DFT results

tetragonal O$_8$PbSiZr$_2$ (I$\bar{4}$m2, No. 119)
functional: SevenNet-l3i5 (machine-learned potential)
remark: doubtful: the cell and its end members may not have kept one structure
mixing energy relative to ZrSiO$_4$ and ZrPbO$_4$ in the I41/amd structure: 64.89 meV atom⁻¹